First-principles data

[r2SCAN meta-GGA] wurtzite ZnSe (P63mc), C substituting for Se, 1 in 18: substitution energy E_sub = 6.03 eV
[DFT (PBEsol)] GaAl3B2As6 (P3m1, #156), germanium substitutional on arsenic (Ge_As) (site 3 of 6), sublattice concentration 1/24: substitution energy E_sub = 1.55 eV
[MS0] D022 VPt3 (I4/mmm), Zr substituting for Pt (site 2 of 2), 1 in 27 (remark: doubtful: it includes the strain energy of another functional's geometry): substitution energy E_sub = -1.16 eV
[r2SCAN+rVV10] L12 CrPt3, calcium substitutional on chromium (Ca_Cr), sublattice concentration 1/8: substitution energy E_sub = -0.62 eV